Computed values

| formula | space group | case | theory | remark | result |
|---|---|---|---|---|---|
| Sr2CoTcO6 | I4/m | (100)-oriented surface, 10.9 Å thick | r2SCAN meta-GGA | not the ground state | magnetization M 0.2 μ_B/atom |
| RaPbTeO6 | P312 | (11-20) surface, 8.3 Å film | GAM | doubtful: it includes the strain energy of another functional's geometry | surface formation energy 0.8 J m⁻² |
| Pd4Te | P-421c | (110)-oriented surface, 11.4 Å thick | r2SCAN meta-GGA | - | surface formation energy 0.9 J m⁻² |
| MnAu6Ag2 | C2/m | - | r2SCAN meta-GGA | - | mean atomic volume 17 Å³ per atom |